First-principles data

1. Zn5OSe4 [I-4m2, No. 119]: LDA hole conductivity effective mass (directional harmonic mean) 0.211 mₑ
2. Sr2CdSe2F2 [P-4m2]: LDA (remark: doubtful) hole conductivity effective mass (directional harmonic mean) 0.643 mₑ
3. BaB2HfO6 [R-3, No. 148]: LMBJ (remark: doubtful) hole conductivity effective mass (directional harmonic mean) 3.687 mₑ
4. Zn3Mg3SSe2Te3 [Pm, No. 6]: r2SCAN+D4 (remark: doubtful) hole conductivity effective mass (directional harmonic mean) 0.429 mₑ
5. CaZrGeO5 [C2/c]: HLE17 (remark: doubtful) hole conductivity effective mass (directional harmonic mean) 3.456 mₑ
6. YCsTe2 [P-3m1, No. 164]: WC+SOC hole conductivity effective mass (directional harmonic mean) 0.288 mₑ
7. Nb3HfS6 [R-3, No. 148]: r2SCAN (remark: doubtful) hole conductivity effective mass (directional harmonic mean) 6.540 mₑ
8. CdAg2SiS3Te [Cm, No. 8]: rev-vdW-DF2 hole conductivity effective mass (directional harmonic mean) 0.795 mₑ
9. TiSiC2 [Pmn2_1, No. 31]: optB88-vdW (remark: doubtful) hole conductivity effective mass (directional harmonic mean) 1.115 mₑ
10. Ga2Si4O11 [P-1, No. 2]: r2SCAN+D3(BJ) (remark: doubtful) hole conductivity effective mass (directional harmonic mean) 5.885 mₑ
11. BiTeS2 [C2, No. 5]: optB86b-vdW hole conductivity effective mass (directional harmonic mean) 0.534 mₑ
12. ordered NI0.5Br0.5Cl [P-1, No. 2]: r2SCAN+D4 (remark: doubtful) hole conductivity effective mass (directional harmonic mean) 1.441 mₑ
13. InAu2LaO4 [P-3m1, No. 164]: r2SCAN (remark: doubtful) hole conductivity effective mass (directional harmonic mean) 0.745 mₑ
14. NaSbSSe [R3m]: PBEsol hole conductivity effective mass (directional harmonic mean) 0.702 mₑ, Hill-averaged shear modulus GH 19.81 GPa, VRH-averaged elastic modulus E 51.36 GPa, elastic stiffness coefficient c11 81.35 GPa, elastic stiffness coefficient c12 28.43 GPa
15. NaAsTe2 [R-3m, No. 166]: mBEEF hole conductivity effective mass (directional harmonic mean) 0.401 mₑ
16. ordered TiPtGe0.25Si0.75 [I-42m, No. 121]: PBEsol hole conductivity effective mass (directional harmonic mean) 0.729 mₑ, Hill-averaged shear modulus GH 71.31 GPa, VRH-averaged elastic modulus E 188.5 GPa, elastic stiffness coefficient c11 239.8 GPa, elastic stiffness coefficient c12 144.6 GPa
17. LiYSTe [R-3m, No. 166]: BEEF-vdW hole conductivity effective mass (directional harmonic mean) 0.651 mₑ
18. HgCuAgSiS4 [I-4, No. 82]: r2SCAN (remark: doubtful) hole conductivity effective mass (directional harmonic mean) 0.440 mₑ
19. K4H3Br [Pmmm, No. 47]: r2SCAN (remark: doubtful) hole conductivity effective mass (directional harmonic mean) 3.393 mₑ
20. KSeO2Cl [P21/m]: PBEsol (remark: doubtful) hole conductivity effective mass (directional harmonic mean) 0.779 mₑ
21. InAgCaSe3 [Cm, No. 8]: TASK (remark: doubtful) hole conductivity effective mass (directional harmonic mean) 0.854 mₑ
22. VIn2AsO8 [Amm2, No. 38]: optB88-vdW hole conductivity effective mass (directional harmonic mean) 2.071 mₑ
23. Al3BSb3As [Amm2, No. 38]: r2SCAN hole conductivity effective mass (directional harmonic mean) 0.173 mₑ, maximum zone-centre phonon frequency ω_max of the modelled cell 524.1 cm⁻¹, energy of mixing ΔE_mix (reference states: Al3BSb4 and Al3BAs4, both in space group Amm2) -42.87 meV/atom
24. SnSrS3 [C2/m, No. 12]: r2SCAN (remark: doubtful) hole conductivity effective mass (directional harmonic mean) 0.634 mₑ